| Compound | Case | Method | d(H-Si) of the new bond, product [Å] |
|---|---|---|---|
| Si(001)-(2×1):H surface, apart from the reacting sites | reaction C(CH3)3* → H* + CH2C(CH3)2(g) (β-hydride elimination; the group's β H atom goes to the Si atom that bore the alkyl) at the two atoms of one dimer (Si-C(CH3)3 and Si-H), 2.36 nm² supercell | r2SCAN+rVV10 | 1.49 |